Computed values

Li4Nb3Ti [No. 166], Cu_Li center (site 1 of 2), (111)-oriented, in-plane biaxial strain of -1%, 1 of 16 sites doped; PET-OMat-S (machine-learned potential); substitution energy -1.06 eV